Simulation summary

When Zr2PdAg3In2 [#115] is calculated with r²SCAN, the density is 9.261 g/cm³, the mean distance to the nearest neighbour is 2.888 Å, the lattice constant a is 4.756 Å, the lattice constant c is 6.676 Å and the mean distance from the Ag site to its 8 nearest neighbours is 2.913 Å. When NaLiAg2Sr2S4 [#8] is calculated with r²SCAN, the density is 4.085 g/cm³, the mean distance to the nearest neighbour is 2.678 Å, the lattice constant a is 15.81 Å, the lattice constant b is 4.297 Å, the lattice constant c is 7.447 Å and the β of the conventional cell is 118.1 °. When SnHg4Se4Te [#160] is calculated with r²SCAN+rVV10, the density is 9.198 g/cm³, the mean distance to the nearest neighbour is 2.848 Å, the lattice constant a is 4.123 Å, the lattice constant c is 50.19 Å and the mean distance from the Hg site to its 6 nearest neighbours is 2.904 Å. We ran r²SCAN on NiP [Cmcm] and found that its density is 6.135 g/cm³, its mean distance to the nearest neighbour is 2.269 Å, its lattice constant a is 3.251 Å, its lattice constant b is 9.582 Å, its lattice constant c is 3.117 Å and its mean distance from the Ni site to its 7 nearest neighbours is 2.374 Å.